Calculated properties

| compound | symmetry | theory | result |
|---|---|---|---|
| AlGaInSbP4 | Pm | r2SCAN | N(E) within ~0.4 eV of E_F 0.123 states/eV per atom; maximum phonon frequency at Γ (simulation cell) 409.5 cm^-1 |
| Zr3C2S | P63/mmc | HSE06 | N(E) within ~0.4 eV of E_F 0.177 states/eV per atom |
| V2WTaS8 | Pmm2 | r2SCAN | N(E) within ~0.4 eV of E_F 0.276 states/eV per atom; near-E_F spin polarization -26.99 %; largest atomic spin magnetic moment 1.245 μ_B |
| beta-V2N | - | r2SCAN | N(E) within ~0.4 eV of E_F 0.576 states/eV per atom; maximum phonon frequency at Γ (simulation cell) 672.3 cm^-1 |